First-principles data

Crystal; Case; Method; Remark; Result
(OH + H)/Ge(100)-(2×1) with one pair on every dimer and all pairs oriented alike along the row; "band of the Mo-O stretch of O bonded to Ge and Mo (mixed with the Ge-O stretch of O bonded to Ge and Mo; one mode per cell) at the reacting site after the step O-H* + MoO2Cl2 → O-MoO2Cl* + HCl, A_cell = 1.3 nm²"; DFT-PBEsol; "not checked against measurements; the product may have lower forms; rough, from few k-points"; absolute IR intensity A per cell (E ∥ surface, both directions summed) 1300 km/mol
gas-phase reaction V(NEtMe)4 + NH3 → V(NH2)(NEtMe)3 + HNEtMe; -; transition-state theory on ωB97M-V//PBE0-D3(BJ); "not checked against measurements; the barrier from the reactants' complex may be much higher"; "lg(k′/s⁻¹) at 200 °C and 100 Pa coreactant partial pressure, pseudo-first-order -6.9; lg(k′/s⁻¹) at 300 °C and 100 Pa coreactant partial pressure, pseudo-first-order -5.5; lg(k′/s⁻¹) at 400 °C and 100 Pa coreactant partial pressure, pseudo-first-order -4.4"